Calculated properties

Crystal	Case	Method	Result
layered hexagonal phase of AlN containing zinc at 8.33% and hafnium at 8.33% of the cation sites, constrained to stay flat	epitaxial constraint: wurtzite-phase (0001), biaxial strain +1%, single quasirandom configuration, Al₄₀Zn₄Hf₄N₄₈	r2SCAN+rVV10	effective coordination number of N 3.6; mean bond length of N 1.873 Å
layered hexagonal phase of AlN containing calcium at 8.33% and hafnium at 8.33% of the cation sites, constrained to stay flat	epitaxial constraint: wurtzite-phase (0001), biaxial strain 0%, single quasirandom configuration, Al₄₀Ca₄Hf₄N₄₈	r2SCAN+rVV10	effective coordination number of N 3.3; mean bond length of N 1.859 Å
ZB AlN containing 4.17% lithium and 4.17% tantalum (cation basis)	zero pressure, one Al₄₄Li₂Ta₂N₄₈ SQS	r2SCAN+rVV10	effective coordination number of N 3.9; mean bond length of N 1.896 Å
zincblende Al₀.₇₅Sc₀.₂₅N containing substitutional Si (4.17 at.%, cation basis) and C (4.17 at.%, anion basis)	zero pressure, one Al₃₄Sc₁₂Si₂C₂N₄₆ SQS	r2SCAN+rVV10	effective coordination number of N 3.8; mean bond length of N 1.931 Å; effective coordination number of C 3.8; mean bond length of C 1.923 Å
layered hexagonal phase of AlN containing lithium at 2.08% and silicon at 4.17% of the cation sites, constrained to stay flat	zero pressure, one Al₄₅Si₂LiN₄₈ SQS	r2SCAN+rVV10	effective coordination number of N 4.6; mean bond length of N 1.937 Å
(Ca, Sn)-codoped AlN in the rocksalt structure (16.7% and 16.7% of cation sites, respectively)	zero pressure, one Al₃₂Ca₈Sn₈N₄₈ SQS	r2SCAN+rVV10	effective coordination number of N 5.0; mean bond length of N 2.089 Å
halite-structured Al₀.₇₅Sc₀.₂₅N with a cation-site Ca occupancy of 2.08% and an anion-site O occupancy of 2.08%	zero pressure, one Al₃₅Sc₁₂CaN₄₇O SQS	r2SCAN+rVV10	effective coordination number of N 5.8; mean bond length of N 2.080 Å; effective coordination number of O 5.1; mean bond length of O 2.119 Å
ZB GaN containing 25% strontium and 25% titanium (cation basis)	zero pressure, one Ga₂₄Sr₁₂Ti₁₂N₄₈ SQS	r2SCAN+rVV10	effective coordination number of N 3.0; mean bond length of N 1.959 Å
ZB GaN containing 8.33% lithium and 16.7% hafnium (cation basis)	zero pressure, one Ga₃₆Hf₈Li₄N₄₈ SQS	r2SCAN+rVV10	effective coordination number of N 3.9; mean bond length of N 1.973 Å
layered hexagonal (held flat) AlN with Ga on 8.33% of the cation sites and Gd on 8.33% of the cation sites	stress-free, one quasi-random Al40Ga4Gd4N48 cell	r2SCAN+rVV10	effective coordination number of N 4.3; mean bond length of N 1.965 Å
wurtzite AlN with Sr on 12.5% of the cation sites and Hf on 12.5% of the cation sites	stress-free, one quasi-random Al36Sr6Hf6N48 cell	r2SCAN+rVV10	effective coordination number of N 3.5; mean bond length of N 1.929 Å
layered hexagonal phase of GaN containing magnesium at 12.5% and tungsten at 4.17% of the cation sites, constrained to stay flat	zero pressure, one Ga₄₀Mg₆W₂N₄₈ SQS	r2SCAN+rVV10	effective coordination number of N 3.7; mean bond length of N 1.963 Å
ZB AlN containing 12.5% lithium and 12.5% tantalum (cation basis)	zero pressure, one Al₃₆Li₆Ta₆N₄₈ SQS	r2SCAN+rVV10	effective coordination number of N 3.8; mean bond length of N 1.911 Å
layered hexagonal (held flat) AlN with Mg on 25% of the cation sites and W on 8.33% of the cation sites	stress-free, one quasi-random Al32Mg12W4N48 cell	r2SCAN+rVV10	effective coordination number of N 4.4; mean bond length of N 1.974 Å